[r²SCAN+rVV10] Ta7TeS13 (R3) (remark: the magnetic order is undecided): maximum local magnetic moment = 0.30 Bohr magnetons, saturation magnetic polarisation Js = 0.13 T, spin polarization ratio at the Fermi energy (absolute value) = 49 %, E(lowest non-FM order) − E(FM) = 0.0 meV per magnetic atom
[r2SCAN meta-GGA] UPt5Cd2 (P4/mmm): maximum local magnetic moment = 1.81 Bohr magnetons, saturation magnetic polarisation Js = 0.00 T, spin polarization ratio at the Fermi energy (absolute value) = 0.00 %, E(lowest non-FM order) − E(FM) = -6 meV per magnetic atom
[r2SCAN meta-GGA] LiMg₆O₁₃V₆ (R3̄, #148): maximum local magnetic moment = 2.05 Bohr magnetons, saturation magnetic polarisation Js = 0.00 T, E(lowest non-FM order) − E(FM) = -229.9 meV per magnetic atom
[HSE06 hybrid DFT] BLa₂₄O₄₈V₇ (Pm, #6) (remark: the magnetic order is undecided): maximum local magnetic moment = 1.44 Bohr magnetons, saturation magnetic polarisation Js = 0.13 T, E(lowest non-FM order) − E(FM) = 0.0 meV per magnetic atom
[r2SCAN meta-GGA] Ag₈O₂₇Ru₈ (P1̄, #2) (remark: the magnetic order is undecided): maximum local magnetic moment = 1.28 Bohr magnetons, saturation magnetic polarisation Js = 0.01 T, spin polarization ratio at the Fermi energy (absolute value) = 30 %
[r2SCAN meta-GGA] FeMoO₆Sr₂ (Fm3̄m, #225): maximum local magnetic moment = 3.74 Bohr magnetons, saturation magnetic polarisation Js = 0.38 T, spin polarization ratio at the Fermi energy (absolute value) = 100 %, E(lowest non-FM order) − E(FM) = 17 meV per magnetic atom [observed: FeMoO6Sr2 (orthorhombic): saturation magnetisation = 0.25 T]
[r2SCAN meta-GGA] Cm₃NbO₇ (C222₁, #20): maximum local magnetic moment = 6.43 Bohr magnetons, saturation magnetic polarisation Js = 0.00 T, E(lowest non-FM order) − E(FM) = -21 meV per magnetic atom
[r2SCAN meta-GGA] As₂Ba₃Cr₂O₅Sc₂ (I4/mmm, #139): maximum local magnetic moment = 3.19 Bohr magnetons, saturation magnetic polarisation Js = 0.00 T, spin polarization ratio at the Fermi energy (absolute value) = 0.00 %, E(lowest non-FM order) − E(FM) = -81 meV per magnetic atom
[r2SCAN meta-GGA] CoFeN₈V₆ (P3m1, #156) (remark: the magnetic order is undecided): maximum local magnetic moment = 2.70 Bohr magnetons, saturation magnetic polarisation Js = 0.27 T, spin polarization ratio at the Fermi energy (absolute value) = 8 %, E(lowest non-FM order) − E(FM) = 0.0 meV per magnetic atom
[r2SCAN meta-GGA] Ni₈OSe₁₅ (P1, #1): maximum local magnetic moment = 1.27 Bohr magnetons, saturation magnetic polarisation Js = 0.00 T
[vdW-DF-cx] BaIrSi (P4/nmm, #129): maximum local magnetic moment = 0.05 Bohr magnetons, saturation magnetic polarisation Js = 0.04 T, spin polarization ratio at the Fermi energy (absolute value) = 29 %
[r²SCAN+U] GaGdO₅Ti (Pbam, #55) (remark: the magnetic order is undecided): maximum local magnetic moment = 6.88 Bohr magnetons, E(lowest non-FM order) − E(FM) = -0.6 meV per magnetic atom
[r2SCAN meta-GGA] Al₂OY₆ (Fm3̄m, #225): maximum local magnetic moment = 0.07 Bohr magnetons, saturation magnetic polarisation Js = 0.00 T, spin polarization ratio at the Fermi energy (absolute value) = 0.00 %
[r2SCAN meta-GGA] LiO₃Re (Im3̄, #204): maximum local magnetic moment = 0.62 Bohr magnetons, saturation magnetic polarisation Js = 0.00 T, spin polarization ratio at the Fermi energy (absolute value) = 0.00 %, E(lowest non-FM order) − E(FM) = -51 meV per magnetic atom
[HSE06 hybrid DFT] BaMn15S16 (R-3m): maximum local magnetic moment = 4.47 Bohr magnetons, saturation magnetic polarisation Js = 0.10 T, E(lowest non-FM order) − E(FM) = -58 meV per magnetic atom
[r²SCAN+U] CaCrMnO₄ (Pc, #7): maximum local magnetic moment = 3.35 Bohr magnetons, saturation magnetic polarisation Js = 0.00 T, E(lowest non-FM order) − E(FM) = -20 meV per magnetic atom